Computed values

crystal  symmetry  functional  theoretical VBM–CBM gap [eV]
orthorhombic Ta₅WMo₆  Immm  r2SCAN meta-GGA  0.00
hexagonal ScAl₃C₃  P6₃/mmc  GW (G0W0@HSE06)  1.14
orthorhombic SrAu₂GeS₄  I222  HSE06 hybrid DFT  1.49
cubic BiCoSe  P2₁3  r2SCAN meta-GGA  0.39
triclinic C₄H₁₂N₁₀O₈  P-1  r2SCAN+rVV10  1.80
orthorhombic CoPdO₄  Imm2  r2SCAN+U  0.00
rhombohedral NiP₂O₇  R-3  HSE06 hybrid DFT  2.62
NaGaGe₂O₆ pyroxene  -  HSE06 hybrid DFT  4.80
rhombohedral CoMnN₂  R3m  r2SCAN meta-GGA  0.00
monoclinic Na₃LiTh₂S₆  C2/m  r2SCAN meta-GGA  3.26
orthorhombic Tl₂AgBr₂Cl₂  Pmm2  r2SCAN+rVV10  0.32
monoclinic Sr₂PtTiO₆  P2₁/c  HSE06 hybrid DFT  2.65
tetragonal Ba₂CuO₂F₂  I4/mmm  HSE06 hybrid DFT  1.92
rhombohedral LaBO₃  R3m  HSE06 hybrid DFT  5.72
PdF2  Pa-3  HSE06 hybrid DFT  3.02
orthorhombic BaSrMgAs₂  Cmc2₁  HSE06 hybrid DFT  1.66